Computed values

aminated monoclinic HfO2(001), with 3.8 bridging NH2 and 3.8 bridging OH per nm², surface Hf atom (bonded to 6 O, and to F of the adsorbate; 1.6 Å below the adsorbate-free surface's top heavy atom) beside reacted NF3 (split into F2N (on N) and F (on Hf)), coverage 0.95 per nm²
functional: r²SCAN on r²SCAN+rVV10 geometries
remark: the surface is metastable, as it has a lower form; other products may be lower
Q$_{Bader}$ of Hf (ground state): 2.66 e
final-state Bader charge of Hf, including the core-hole charge: 2.81 e